PBE run on TaPO5 (P4/nmm) finished: formation energy = -2.55 eV/atom
PBE run on monoclinic Pb3Hf2TiO9 (Cm, monoclinic) finished: formation energy = -2.49 eV/atom
PET-MAD-S 1.6+D3(BJ) (machine-learned potential) run on orthorhombic Sn2NBr (Pmn21, orthorhombic), atomically thin sheet, 1 layer finished: formation energy = -0.17 eV/atom
r2SCAN run on orthorhombic In2AlP2Sb (Imm2, orthorhombic) (remark: doubtful: it includes the strain energy of another functional's geometry) finished: formation energy = -0.34 eV/atom
r2SCAN run on tetragonal Cs2SiCl5F (I4mm, tetragonal) finished: formation energy = -2.06 eV/atom
PBEsol run on CaIn2Si2 (P4mm) finished: formation energy = 0.05 eV/atom
PBE run on trigonal InGaAlAs3 (P3m1, trigonal) finished: formation energy = -0.34 eV/atom
PET-OMAD-S (machine-learned potential) run on trigonal InGaAlN3 (P3m1, trigonal) finished: formation energy = -0.62 eV/atom
PET-OMat-S (machine-learned potential) run on PtNi3 (C2/m) finished: formation energy = -0.06 eV/atom
rSCAN run on rhombohedral NbSTe (R3m, rhombohedral) (remark: doubtful: it includes the strain energy of another functional's geometry) finished: formation energy = -0.85 eV/atom
PBE run on ScTaO4 (I41/a) finished: formation energy = -3.12 eV/atom
PET-OMat-S (machine-learned potential) run on triclinic Ag2CdHgAs2S6 (P1, triclinic) finished: formation energy = -0.20 eV/atom
PBE run on TiWO5 (Pmm2) finished: formation energy = -2.40 eV/atom
PET-OMat-S (machine-learned potential) run on In5Al3AsPSb6 (Pm) finished: formation energy = -0.15 eV/atom
PBEsol run on Ni6In2BiSb (Pmm2) finished: formation energy = -0.07 eV/atom
LDA run on monoclinic ZnTiMoO6 (Cm, monoclinic) finished: formation energy = -2.51 eV/atom